Calculated properties

| formula | space group | case | functional | remark | conduction-band effective mass [m₀] |
|---|---|---|---|---|---|
| dolomite-type MgCdC2O6 | R-3 | shear strain of +3.6% between the [1-100] and [0001] directions | GLLB-SC | - | 0.88 |
| Y2ScAlO6 | P4/mmm | - | PBEsol | - | 0.48 |
| alpha-NaAlO2 | R-3m | -1.2% biaxial strain in the (0001) plane | PBEsol | - | 0.39 |
| YSc2N3 | Cmcm | -2.25% strain along [010], no Poisson relaxation | LDA | - | 0.33 |
| SnCdSe2 | - | sheet, +1.5% uniaxial strain along a shortest lattice vector | PBEsol | - | 0.31 |
| YGa3O6 | R3 | ε_biax = -3% in the (0001) plane | PBE | - | 0.30 |
| Pb2SSe | Amm2 | - | LDA | doubtful | 0.12 |
| ringwoodite (Mg2SiO4) | - | - | PBEsol | - | 0.38 |
| CaMg3H8 | Immm | external pressure of 3 GPa | GLLB-SC | - | 0.64 |
| AgTlSe | Pnma | - | r²SCAN+SOC | - | 0.26 |
| Pd3Nb2S8 | Pbam | - | optB88-vdW | - | 0.60 |
| Sc2AlN3 | Immm | ε_biax = +1% in the (001) plane | optB88-vdW | doubtful | 0.33 |
| berlinite AlPO4 | - | shear strain of +6.75% between the [0001] and [11-20] directions | PBE | - | 0.52 |
| BaCd2P2 | P-3m1 | - | WC | - | 0.06 |
| Cs2Tl2BrCl5 | I4mm | uniaxially strained by -2.4% along [100] | PBEsol | - | 0.24 |
| Mg4CdZnAs4 | Pm | ε_biax = -1.5% in the (100) plane | PBEsol | - | 0.21 |
| Mg7ZnO8 | P2/m | shear strain of +1.2% between the [100] and [010] directions | r2SCAN | - | 0.38 |
| GaNbC2 | P6_3mc | - | r2SCAN | - | 0.33 |
| GaBP2 | P-4m2 | - | PBEsol | doubtful: the gap is so narrow that the bands may be inverted | 0.25 |
| Zr3Hf3N8 | R-3m | - | PBEsol | - | 0.24 |
| CdZnSSe | R3m | - | vdW-DF-cx | - | 0.11 |
| LaYAlGaO6 | R3 | -1.5% biaxial strain in the (0001) plane | PBE | - | 0.65 |
| MgZnSiO4 | C2/m | uniaxially strained by -3% along [010] | PBE | - | 0.37 |
| Mg2SnSiN4 | C2 | ε_biax = +3.6% in the (001) plane | PBE | - | 0.23 |
| GeSiO4 | P-6m2 | - | r2SCAN | - | 0.54 |
| rhombohedral KNbO3 | R3m | - | LDA+U | - | 0.63 |
| HgZn2S3 | P3m1 | ε_biax = -0.5% in the (0001) plane | LDA | - | 0.09 |
| Y2GeSiO7 | Cm | - | PBE | - | 0.49 |
| HfZrO4 | P-4m2 | +2% uniaxial strain along [110] | PBE | - | 0.85 |
| scheelite SrWO4 | I41/a | at 10 GPa | rev-vdW-DF2 | doubtful | 3.46 |
| In3GaO6 | R3 | +1.5% shear strain between [11-20] and [0001] | PBE | doubtful: the differences between the cells may be largely numerical noise or rounding | 0.15 |
| Mg2CdZnO4 | Imm2 | - | PBE | - | 0.22 |